Computed values

Task: estimate the r2SCAN result for rhombohedral Sb2Te3 (R-3m).
Answer: E_form -0.13 eV per atom
In experiments on it, the formation enthalpy is -56.5 kJ/mol (rhombohedral, 298 K).

Q: What does r2SCAN+rVV10 give for NaInS2(10-11) [R-3m] deposited on InS(010) [Pnnm]?
A: The ideal work of separation (W_sep) is 0.701 J/m², the shortest interatomic distance across the interface is 2.54 angstrom and the interface dipole (ID) is -1.72 eV.

Q: What does r2SCAN+rVV10 with HSE06 band edges give for R-3m Sr3P2O8(01-12) on F-43m AlSb(110)?
A: The hole barrier from Sr3P2O8 into AlSb is -3.36 eV and the electron barrier from AlSb into Sr3P2O8 is 2.62 eV.

Q: What does r2SCAN give for orthorhombic ScFeAl (#38)?
A: The magnetic moment per atom is 0.56 Bohr magnetons per atom.

Q: What does r2SCAN+rVV10 give for ScCl3(0001) [R-3] deposited on MoS2(0001) [P63/mmc]?
A: The ideal work of separation (W_sep) is 0.226 J/m², the shortest interatomic distance across the interface is 3.47 angstrom and the interface dipole (ID) is -0.0494 eV.

Q: What does r2SCAN+rVV10 with HSE06 band edges give for 1L-HgI2/1L-PbBi2Te4 (remark: this method failed a lab check: barrier for holes)?
A: The hole barrier from PbBi2Te4 into HgI2 is 0.878 eV.

Q: What does r2SCAN+rVV10 with HSE06 band edges give for a TaSb2(20-1) [C2/m]/BN(0001) [P63/mmc] Schottky contact (remark: this method failed a lab check: a barrier's change between two metals on one substrate)?
A: The barrier height Φ_Bn is 3.54 eV and the barrier height Φ_Bp is 1.98 eV.

Q: What does r2SCAN+rVV10 give for 1L-SrFI/1L-MoSi2N4?
A: The interface binding energy is 13.3 meV Å⁻², the vdW gap width is 3.58 angstrom and the interfacial dipole shift is 0.0403 eV.